Simulation summary

Al2Lu in Fd-3m, interstitial N next to a vacancy of Al by PBEsol + defect scattering theory (remark: not checked against measurements) -> dilute-limit defect resistivity per at.% 44.9 μΩ cm per at.%